{"formula": "YGaIn3N5", "sg": "R3m, #160", "xc": "PBEsol", "remark": "doubtful: the gap is so narrow that the bands may be crossed or inverted", "calculated bandgap energy [eV]": 0.13}
{"formula": "PbCdNiFe", "sg": "P4mm, #99", "xc": "LDA", "electronic DOS in a window of about ±0.2 eV centered on the Fermi energy [states/eV per atom]": 0.950, "mean magnitude of the group velocity on the Fermi surface [10⁵ m/s]": 2.656, "spin polarisation of the electronic states near the Fermi level [%]": -62.73, "largest on-site spin moment [Bohr magnetons]": 2.729}
{"formula": "yttrium niobate", "sg": "P21/c, #14", "xc": "revPBE", "remark": "doubtful: the differences between the cells may be largely numerical noise or rounding", "electron effective mass m* [mₑ]": 0.69}
{"formula": "ordered Mg0.5Zn0.5O", "sg": "P-6m2, #187", "case": "under uniaxial strain of +0.8% in the [0001] direction", "xc": "PET-OMAD-S (machine-learned potential)", "remark": "without LO-TO splitting", "highest-frequency Γ mode without LO–TO splitting [1/cm]": 512}